Within rev-vdW-DF2, solid Mo(C2HF2N)(CO)5 (C2HF2N has SMILES [C-]#[N+]C(F)F) (P-1 molecular solid, 2 f.u. in each primitive cell, hypothetical packing borrowed from the analogous chromium compound) is found to have an average length of the Mo–C bonds of 2.056 Å, a closest intermolecular O···H contact of 2.35 Å, a closest intermolecular F···C contact of 3.11 Å, a closest intermolecular O···C contact of 3.18 Å and a closest intermolecular Mo···F contact of 4.01 Å.
a substitutional nitrogen impurity (N_O) in amorphous In-Ga-Zn-O of composition In:Ga:Zn = 5:1:6 (O site with Ga–O = 1.84 Å and In–O = 2.06, 2.16 Å before defect formation) was studied in r²SCAN (remark: a learned potential made the glass; not checked against measurements, and a related check on crystals missed; one site in one model), where its ε(-1/+1) − Ev equals 0.44 eV.
An O atom (neighbours Zn at 1.98 Å (which has 5 O), In at 2.13 Å (4 O), In at 2.16 Å (6 O), In at 2.22 Å (6 O); 2.96 Å from the defect) at an O vacancy (charge 0; the missing O was bonded to 2 In, 1 Ga and 1 Zn; nearest metals Ga at 1.3 Å, In at 2.0 Å, In at 2.4 Å, Zn at 2.5 Å and In at 3.5 Å) in amorphous oxide with a metal composition of In:Ga:Zn = 4:1:1 (smeared by 1 eV, energy axis anchored to the peak position measured for ZnO) was studied in r²SCAN with a full core hole (remark: not checked against measurements; a learned potential made the glass), where its oxygen K-edge photoabsorption cross section at peak 1 of 6 equals 0.71 Mb, its maximum cross-section σ_max of O K-edge absorption peak 2 of 6 equals 0.86 Mb, its O K-edge XAS peak height (absolute cross section, 3rd of 6 peaks) equals 0.77 Mb, its photoabsorption cross-section σ at O K-edge peak 4 of 6 equals 0.67 Mb, its photoabsorption cross-section σ at O K-edge peak 5 of 6 equals 0.56 Mb and its photoabsorption cross-section σ at O K-edge peak 6 of 6 equals 0.49 Mb.
Within RPA+rSE@PBEsol//r²SCAN+rVV10, CH4/a-HfO2 with 6.7 surface OH groups per nm² (intact molecule, surface coverage 0.84 nm^-2) (remark: not checked against measurements; one small patch, and a learned potential made the glass) is found to have an adsorption energy (negative if bound) of -0.27 eV.
a free-standing (001) film of 6 cation layers cut from polar orthorhombic (Pca21) HfO2 (polar axis c, 1×2 cell, with 2 × (OH⁻ added on the positive face and H⁺ added on the negative face), doped with 1 La for Hf and 1 interstitial H per 52 Å² cell, dopants in the outermost cation layer at the polarization's positive face) was studied in r²SCAN+rVV10 (remark: not checked against measurements; includes a lasting rearrangement of the host; sensitive to the arrangement of H), where its vacuum-level offset of the doped film minus that of the undoped film (positively polarized surface relative to negatively polarized surface) equals -0.39 eV.
an O vacancy near the interface of nitrided SiO2 on the polar faces of 4H-SiC (2.3 Å into the amorphous SiO2 from interface 2, the C face, (000-1), of 4H-SiC against nitrided SiO2, at a site bonded to 2 Si) was studied in HSE06 (remark: one site in one model; not converged with the cell's size; this method missed its lab check; includes rebonding), where its ΔQ = (Σ mi ΔR_i²)^½ between charge states +2 and 0 equals 11.3 amu^½ Å.
Pca2₁ ZrO2 with 6.25% Ti on the cation sites (coherent with the (111) plane of the polar phase at -3% biaxial strain, in its own most stable orientation, one SQS supercell (Zr30Ti2O64)) was studied in r²SCAN (remark: not checked against measurements), where its energy relative to the polar orthorhombic Pca2_1 film equals -0.9 meV per formula unit.
Within HSE06 + Boltzmann transport with a constant mean free path, intermetallic La2Pd2Pb in #127 (r2SCAN-optimized geometry) (remark: the same calculation in r2SCAN missed its lab check; the mean Hall coefficient's sign depends on the scattering that is assumed) is found to have a normal Hall coefficient at 295 K (low field along a, negative for n-type conduction) of 0.601 ×10⁻¹⁰ m³/C, a low-field ordinary Hall coefficient RH at 295 K for B ∥ c of -1.41 ×10⁻¹⁰ m³/C and an ordinary Hall coefficient R0 in the weak-field limit at 295 K, averaged over directions (negative for electron-like carriers) of -0.068 ×10⁻¹⁰ m³/C.
Within PBEsol ΔSCF on HSE06 geometries, an N atom (bonded to 1 Al at 1.89 Å and 3 Ga at 1.95 Å; 5.1 Å from the defect's centre; 4.2 Å into the Al0.25Ga0.75N from the interface at the N face (000-1) of GaN) at an N vacancy (charge 0; spin moment 1 μB; 0.9 Å into the GaN from the interface at the N face (000-1) of GaN) in a stack of pseudomorphic Al0.25Ga0.75N layer on a GaN(0001) substrate (remark: atoms' shifts narrowly missed their lab check; one small model of the interface; the alloy is an ordered stand-in; the mean of any spin-split line) is found to have a defect-induced shift in the N 1s binding energy of the same atom of 0.05 eV.
Within r²SCAN, an aluminum vacancy defect in wurtzite AlN in #186 (total magnetization (μB): 2 for q = -1, 1 for q = -2) (remark: such barriers missed their lab check, and real ones can be far lower) is found to have a Marcus activation energy for hole capture by the defect in charge state -2 of 1.06 eV.
Within ωB97M-V/SMD//B3LYP-D4 with 12 explicit outer waters, [Cd(H2O2)(OH)2(H2O)3] in water (octahedral, singlet, ligand bound by 1 OH, protonated at O and coordinated O; ligand, in any protonation state: peroxide) (remark: a species often fell apart among outer waters) is found to have a total IAO charge on the outer water molecules of 0.04 e.
Within rev-vdW-DF2, the reaction Cu(hfac)2* + O* → Cu(CF3C(O)CC(CF3)O)(hfac)* + OH* on Cu(111) (hfac: hexafluoroacetylacetonate) (remark: this method puts whole depositions too far uphill) is found to have a ΔE_rxn (species adsorbed separately) of -0.21 eV.
Zr substituting for Ru at the (110) antiphase boundary in intermetallic RuAl in #221 (displacement vector 1/2[1-11], after lateral displacement from the ideal structure) was studied in PBEsol on r²SCAN geometries (remark: not checked against measurements), where its segregation energy at the site closest to the fault plane (negative = bound) equals 0.023 eV and its minimum segregation energy among sites near the fault, negative if attractive equals -0.036 eV.
Within scalar-relativistic ωB97M-V, the Ag + Te system (two neutral atoms in free space) (lowest potential curve found, separated-atom asymptote set to zero) (remark: not checked against measurements) is found to have a two-body interaction energy at 1.4 Å separation of 46.53 eV, a two-body interaction energy at 1.5 Å separation of 29.54 eV, a two-body interaction energy at 1.6 Å separation of 18.49 eV, a two-body interaction energy at 1.8 Å separation of 6.423 eV, a two-body interaction energy at 2 Å separation of 1.132 eV and a two-body interaction energy at 2.2 Å separation of -1.114 eV.
Within r²SCAN+rVV10//rev-vdW-DF2, AlH2Br adsorbed on Al-terminated γ-TiAl(110) (remark: the same calculation in rev-vdW-DF2 missed its lab check; a bond is so stretched that an adsorbate may be little more than its pieces; the slab's lower magnetic state isn't used) is found to have an adsorption energy E_ads (negative = bound) of -2.42 eV and a reaction energy of formation from solid aluminum, gaseous HBr and gaseous H2 of -2.52 eV.
near-interface oxygen vacancy in a-HfO2/a-InGa3Zn2O8 (0.2 Å into the amorphous HfO2 from interface 1, total charge 0, reaction: the O vacancy + H2 → 2 H on its cations) was studied in HSE06 (remark: one path at one site in one model; may include a change elsewhere in the stack; not checked against measurements), where its ETS − E(site⁰) − E(H2, gas) equals 1.46 eV.